crystal & symmetry & case & functional & result \\
\hline
BaRhIrSn2 & F222 & - & SG4 & calculated band gap Eg 0.00 eV \\
CoPt2 & Cmcm & (001) slab, film 3.8 angstroms in thickness & DFT-PBEsol & D(E) averaged from about 0.2 eV below to about 0.2 eV above EF 1.617 states/eV per atom; DOS spin polarization near EF -54.19 %; maximum spin magnetic moment on a single atom 2.126 μ_B \\
Cu2GaAlS2Se2 & C2 & - & SCAN0 & calculated largest energy gap near the Fermi level 3.085 eV; calculated ε(lowest unoccupied) − ε(highest occupied) 3.085 eV \\
Pt2Au & I4/mmm & (100) slab, film 4.2 angstroms in thickness & DFT-PBEsol & nearest-neighbor distance averaged over all atoms 2.664 Å; vertical distance between the film's topmost and bottommost nuclei 2.843 Å; minimum atomic pair distance r_min 2.548 Å \\